DFT results

When Mg2PdAl (P63/mmc) is calculated with r²SCAN, the D(E) averaged from about 0.2 eV below to about 0.2 eV above E$_F$ is 0.303 states/eV per atom.